DFT results

Crystal & Space group & System & Method & κ$_{ph}$ ∥ a [W/(m·K)] & Lattice thermal conductivity along [010] [W/(m·K)] & c-axis lattice thermal conductivity [W/(m·K)] \\
\hline
Al$_2$SbAs & P-4m2 & at a temperature of 300 K & r2SCAN+rVV10 & 54 & 54 & 44 \\